DFT results

Task: estimate the HSE06 ΔSCF on r2SCAN+rVV10 geometries result for a surface Ga atom (bonded to 5 O, and to O of the adsorbate; 1.8 Å below the adsorbate-free surface's top heavy atom) beside intact adsorbed HCOOH on OH-terminated β-Ga2O3(010) with 5.8 terminal and 5.8 bridging hydroxyls per nm² (coverage 0.73 per nm²) (remark: its lab check passed, but had no case like this; partly dissociated, with a bond stretched by over 18%; its calibration, in a metal, may not carry over; at best metastable, as a reacted form is lower).
Answer: Ga 2p3/2 binding energy (referenced to the vacuum level of the adsorbate-free surface, calibrated to one measured line) 1122.86 eV